Calculations on a Ga vacancy near the interface of SiO2 on GaN(1-100) (0.6 Å into the GaN from interface 2, at a site bonded to 3 N + 1 O) with DFT-HSE06 (remark: one site in one model; includes a wider rearrangement of the stack; the carrier is trapped on other atoms nearby; not converged with the cell's size; this method missed its lab check; includes rebonding) yield a vertical CTL from q = +1 to q = 0 with respect to the GaN VBM of 3.64 eV, a lattice relaxation energy following the vertical +1 → 0 transition of 1.15 eV, a vertical CTL from q = 0 to q = +1 with respect to the GaN VBM of 0.84 eV, a lattice relaxation energy following the vertical 0 → +1 transition of 1.65 eV and a ΔQ = (Σ mi ΔR_i²)^½ between charge states +1 and 0 of 15.5 amu^½ Å.